First-principles data

Ag₄S₃O₃ [P1], ε_biax = -2% in the (100) plane
functional: PBEsol
lowest ω_opt(Γ) (< 0 if imaginary): 74.88 cm^-1